crystal; space group; theory; arithmetic mean of the Voigt and Reuss shear moduli [GPa]; E_Hill [GPa]; elastic tensor component C11 [GPa]; elastic tensor component C12 [GPa]; elastic tensor component C13 [GPa]
InAl2As3; P3m1, #156; GGA-PBEsol; 34.37; 87.87; 118.2; 42.97; 36.06